Ba2BiSbO6 [C2/m]
functional: SevenNet-0 (machine-learned potential)
relative energy vs. the Fm-3m polymorph: -8.43 meV atom⁻¹